Ba6Ir2Au in P-31m by r²SCAN -> formation enthalpy -0.34 eV per atom
Sc5Pd4Si6 in No. 71 by r²SCAN -> formation enthalpy -0.99 eV per atom
Y2Cu5Al5 in No. 47 by r²SCAN -> formation enthalpy -0.48 eV per atom
Ca2IrPdAl4 in No. 38 by r²SCAN -> formation enthalpy -0.73 eV per atom